Computed values

Crystal & Space group & Method & net magnetic moment μ [μB per atom] \\
\hline
Li$_{5}$RuO$_{4}$ & C2/m, no. 12 & PBEsol+SOC & 0.30 \\